DFT results

Crystal, Space group, Method, Remark, ω_max(Γ) [cm-1]
Rb2PdPtO4, Amm2, PBEsol, without LO-TO splitting, 623
Pd2CuAl, I4/mmm, PET-MAD-S 1.6 (machine-learned potential), without LO-TO splitting, 275
MnAg3S4, I-42m, PBEsol, without LO-TO splitting, 413
Nb5Mo4, I4/mmm, SevenNet-l3i5 (machine-learned potential), without LO-TO splitting, 203
Pd4Au7, P-1, EAM (force field), without LO-TO splitting, 156
NbPt2, I4/mmm, PBEsol, without LO-TO splitting, 177
Nb2GaN, P63/mmc, PET-OMAD-S (machine-learned potential), without LO-TO splitting, 552
Ta2Ni2GeSi, Pmc21, PBEsol, without LO-TO splitting, 425
eta-Ti3N2, -, PBEsol, without LO-TO splitting, 562
Y2CrMoCSi2, Cm, PET-OMat-S (machine-learned potential), without LO-TO splitting, 681
La3CoAl3Sn2, P-62m, PBEsol, without LO-TO splitting, 302
Fr5Br2I3, C2/m, PET-MAD-S 1.6+D3(BJ) (machine-learned potential), without LO-TO splitting, 64
In4Ga3Te6Se, P-1, PBEsol, without LO-TO splitting, 132
VAl5, P6322, PBEsol, without LO-TO splitting, 411
Ga4AlN2P3, R3m, PBEsol, without LO-TO splitting, 677
MgTiIrPt, I-4m2, SevenNet-l3i5 (machine-learned potential), without LO-TO splitting, 297
V4NiGa, Cmmm, PBEsol, without LO-TO splitting, 326
Ti3SiC, Pnma, PET-OMAD-S (machine-learned potential), without LO-TO splitting, 637
IrCo8, I4/mmm, r2SCAN, without LO-TO splitting, 279
YPt2Al, P63/mmc, PBEsol, without LO-TO splitting, 305
Ta2Pd, P4/nmm, rVV10, without LO-TO splitting, 185
PbSbO2I, P21/m, PBEsol, without LO-TO splitting, 540
MoPt5, P-62m, PBEsol, without LO-TO splitting, 191
SrPd2In, P63/mmc, PBEsol, without LO-TO splitting, 189